First-principles data

Li2BaSiTe4 (space group I-42m); DFT (r2SCAN); formation energy per atom: -1.06 eV/atom
NbW3Mo6 (space group P21/m), (100) surface, 14.9 Å film; r2SCAN+SOC; density of electronic states g(E) within roughly 0.2 eV on either side of the Fermi level: 0.667 states/eV per atom
(100)-oriented Nb2BaO6 surface (space group Pbam, No. 55), 6.1 Å thick layer; DFT (PBEsol); CBM depth below vacuum: 3.43 eV
(100)-oriented Pd6MnV2 surface (space group C2/m, No. 12), 8.1 Å thick layer; SevenNet-l3i5 (machine-learned potential); specific surface energy: 1.55 J m⁻²
Cu6BaSeTe6 (space group P2, No. 3), substitutional Sb impurity at the Te site (Sb_Te) (site 2 of 4), site fraction 1/12; DFT (r2SCAN); lattice constant a: 6.951 angstrom; unit cell dimension b: 6.973 angstrom; cell length c: 7.016 angstrom; avg. dopant–NN distance (3 neighbors): 2.611 angstrom; change in average atomic volume: -0.292 %
GaAl2PSb2 (space group Imm2); DFT (r2SCAN); average volume per atom: 26.0 Å^3/atom
Ti3Al2 (space group R-3m), Hf substituting for Ti (next to 7 Al and 7 Ti), 1 in 21; DFT (r2SCAN); lattice constant a: 4.497 angstrom; cell length c: 14.26 angstrom; avg. dopant–NN distance (14 neighbors): 3.000 angstrom; change in average atomic volume: 0.889 %
CdRb2K2P2 (space group R3m, No. 160); N12-SX; average volume per atom: 37.7 Å^3/atom
LaIn2BiTe4 (space group P2/m), Cd substituting for Bi, 1 in 4; PET-OMat-S (machine-learned potential); ΔE_sub: -0.07 eV
HfCs2BrCl4I (space group I4mm, No. 107); DFT (LDA) (remark: doubtful: it includes the strain energy of another functional's geometry); E_mix (ref. Cs2HfBr5I and Cs2HfCl5I, both I4mm): -1.709 meV per atom
Ti3Pb2O8 (space group P-1, No. 2), substitutional Sb impurity at the Pb site (Sb_Pb), site fraction 1/4; PBEsol+DMFT; long-time d-shell moment in the paramagnet (maximum over sites): 0.821 Bohr magnetons; maximum equal-time d-shell moment: 1.368 Bohr magnetons
ordered Ga0.6Al0.4P0.6Sb0.4 (space group R3m, No. 160); DFT (r2SCAN); formation energy per atom: -0.38 eV/atom
AuAg4In (space group C2/m), (100) surface, 8.7 Å film; hybrid DFT (HSE06); density of electronic states g(E) within roughly 0.2 eV on either side of the Fermi level: 0.250 states/eV per atom
InAlCdO4 (space group Imma, No. 74); MACE-MPA-0 (machine-learned potential); formation energy per atom: -2.06 eV/atom
Ba3Ca (space group Fm-3m), neutral Ba vacancy (next to 4 Ba and 4 Ca), 32-atom cell, Ba-rich; hybrid DFT (HSE06) (remark: doubtful: it includes the strain energy of another functional's geometry); defect formation energy: 0.47 eV
Cd3Pb3S4Se2 (space group Cm, No. 8), neutral missing Pb atom (v_Pb) (site 1 of 3), 36-atom simulation cell; DFT (r2SCAN); calculated maximum gap around the Fermi energy: 1.268 eV; calculated energy gap between occupied and unoccupied states: 0.000 eV